{"formula": "gas-phase dissociative ionization e⁻ + BMe(AsH3) → B(AsH3)⁺ + CH3 + 2 e⁻", "xc": "r2SCAN-D4//ωB97X-D3(BJ)", "remark": "not checked against measurements; a ground state's spin is unsure", "0 K thermochemical threshold energy [eV]": 10.49}
{"formula": "the gas-phase dissociative electron attachment e⁻ + iPr-fmd → (CH3)2CHNCNCH(CH3)2⁻ + H", "case": "parent molecule: the neutral radical of the N,N'-diisopropylformamidinato ligand", "xc": "CCSD(T)//ωB97X-D3(BJ)", "remark": "not checked against measurements", "0 K thermochemical threshold energy [eV]": 1.84}